- CaLa3Cd4Si4 (C2/m): MACE-MPA-0 (machine-learned potential) (remark: doubtful: the cell and its end members may not have kept one structure) ΔH_mix relative to LaCdSi (P63/mmc) and CaCdSi (P63/mmc) -2.742 meV atom⁻¹
- calcium lanthanum cadmium silicide (Ca3LaCd4Si4) (C2/m, #12): r²SCAN (remark: doubtful: the cell and its end members may not have kept one structure) ΔH_mix relative to LaCdSi (P63/mmc) and CaCdSi (P63/mmc) 10.57 meV atom⁻¹